According to LDA, ordered Sn0.5Si1.5GeC in Cm ((010) biaxial strain, ε = +1%) has a theoretical band gap of 0.00 eV. At the PBEsol level, ordered In0.75Ga0.25N in R3m shows an a of 3.439 Å, a cell parameter along the c axis of 33.87 Å, a ρ of 6.751 g cm⁻³ and a mean distance to the closest neighbouring atom of 2.073 Å. At the r²SCAN level, a two-dimensional crystal of BiAs5Se2Te7 shows an electron affinity (EA) of 4.52 eV. According to PBEsol, VNbO4 in Cmmm has a volume per atom of 10.8 Å³/atom. At the PET-OMat-S (machine-learned potential) level, MoCo8Ni in P3m1 shows a K0 of 189 GPa. According to rev-vdW-DF2, Zr2WAlN4 in Cm has an E_form of -1.16 eV/atom. At the r2SCAN+rVV10 level, KLuS2 in R-3m ((10-10) biaxial strain, ε = +3%) shows a theoretical minimum direct band gap of 3.462 eV. According to SevenNet-0 (machine-learned potential), CoNiGeSi in Pmm2 ((100) biaxial strain, ε = -2%) has a strain energy per atom of 5.911 meV per atom and a mean in-plane stress σ∥ (positive = tensile) of -3.744 GPa.